Simulation summary

triclinic Ag3CuPd2 in P-1, triclinic; r²SCAN; N_4d(EF) of Pd in states/(eV·Pd atom): 0.34; N_3d(EF) of Cu in states/(eV·Cu atom): 0.10; N_4d(EF) of Ag in states/(eV·Ag atom): 0.044